Task: estimate the r²SCAN result for Ir-substituting Si at the [001] symmetric tilt Σ5 (310) grain boundary in CsCl-type IrAl (solute swapped for an Ir atom 0.2 Å from the plane of the boundary, one per 0.85 nm² of boundary area) (remark: not checked against measurements; the solute relaxes over 1 Å off that site).
Answer: impurity segregation energy with respect to a substitutional lattice site in bulk IrAl (negative if bound) -2.40 eV